{"formula": "Cd3S2O", "sg": "Cc", "xc": "DFT (LDA)", "remark": "doubtful: it includes the strain energy of another functional's geometry", "formation energy referenced to the P63mc phases of CdO and CdS [meV per atom]": 26.16}
{"formula": "Y3Pd2Zn", "sg": "P4/mmm, No. 123", "xc": "AM05", "DOS near EF (about ±0.4 eV) [states/eV per atom]": 0.715}
{"formula": "Pt7Pd2", "sg": "P-31m, No. 162", "case": "(0001) facet, 13.5 Å thick", "xc": "r2SCAN+rVV10", "DOS near EF (about ±0.2 eV) [states/eV per atom]": 1.942}
{"formula": "Ta2Ti6Si5Ge3", "sg": "Pm, No. 6", "case": "Nb replacing Ta (Nb_Ta) (next to 3 Ge, 5 Si, 2 Ta and 2 Ti), on 1 of 4 sublattice sites", "xc": "rev-vdW-DF2", "DOS near EF (about ±0.4 eV) [states/eV per atom]": 0.600}